Task: estimate the r²SCAN result for the Si_i defect in monoclinic Al7BN8 (#8) (chemically ordered alloy) (remark: the spin is unsure; a lower state may be missing; the guest may have taken a host atom's site).
Answer: number of unpaired electrons per defect of charge +4 0.0

Task: estimate the r²SCAN result for Nb on C's site in Si2CN4 (Aea2) (remark: the spin is unsure).
Answer: number of unpaired electrons per defect of charge +2 1, number of unpaired electrons per defect of charge +1 0.0, number of unpaired electrons per defect of charge 0 1, number of unpaired electrons per defect of charge -1 0.0, number of unpaired electrons per defect of charge -2 1 and number of unpaired electrons per defect of charge -3 0.0